DFT results

Calculations on wet-chemical Si-H bond oxidation by aqueous H₂O₂ in a SiH(GeH₃)(OH)-H cluster representing SiGe (3 extra explicit H2O, [etchant] = 1 M, multistep oxidation pathway) with r²SCAN-D4/SMD//B3LYP-D4 (remark: this method missed its lab check) yield a Gibbs energy barrier at 25 °C (largest rise from the reactants or any minimum reached first) of 70.0 kJ/mol and a log10 of the Eyring rate per bond in s⁻¹ (25 °C, 1 mol/L of etchant) of 0.5.
With PW6B95-D3(BJ)//ωB97X-D3(BJ), we obtain for the protonolysis reaction Al(CH₃)₂Cl + (CH₃)₂NNH₂ → Al(CH₃N(CH₃)NH)(CH₃)Cl + CH₄ in the gas phase (remark: the same calculation in ωB97M-V missed its lab check on activation energies) an activation enthalpy at 298 K (from separated reactants, singlet path) of 10.0 kJ/mol.